DFT results

According to r2SCAN meta-GGA, rhombohedral InScBi₂O₆ [R3] (at 300 K) has a lattice thermal conductivity of 3.2 W/(m K), an isotopically pure lattice thermal conductivity of 3.2 W/(m K), a lattice thermal conductivity in 100 nm grains of 2.3 W/(m K), a lattice thermal diffusivity of 1.3 mm²/s, an isochoric heat capacity of 2.43 MJ/(m³ K) and a heat capacity weighted anharmonic linewidth percent of frequency of 4.5.
According to r2SCAN meta-GGA, CaGeIrO6 [P-31c] (at 300 K) has a lattice thermal conductivity (a) of 12 W/(m K), a lattice thermal conductivity (b) of 12 W/(m K) and a lattice thermal conductivity (c) of 4.1 W/(m K).
At the r²SCAN+rVV10 level, K2Li2USe4 [C2/m] (at 300 K) shows a lattice thermal conductivity (a) of 1.9 W/(m K), a lattice thermal conductivity (b) of 3.3 W/(m K) and a lattice thermal conductivity (c) of 1.1 W/(m K).
According to r²SCAN+U, monoclinic NiSr₂TeO₆ [P2₁/c] (at 600 K) has a lattice thermal conductivity of 1.4 W/(m K), an isotopically pure lattice thermal conductivity of 1.4 W/(m K), a lattice thermal conductivity in 100 nm grains of 1.3 W/(m K), a lattice thermal diffusivity of 0.43 mm²/s, an isochoric heat capacity of 3.12 MJ/(m³ K) and a heat capacity weighted anharmonic linewidth percent of frequency of 7.0.